amorphous HfO₂ surface with an OH density of 6.7 nm⁻², tetrakis(dimethylamido)hafnium adsorbed on a full inhibitor layer of imidazole (bound by imidazole + OH* → C3H3N2* + H2O; 3.3 per nm²), 1.19 nm² periodic slab model by optB88-vdW//r2SCAN+rVV10 (remark: not checked against measurements; one patch of a glass that a learned potential made) -> molecular E_ads, negative for exothermic adsorption -1.63 eV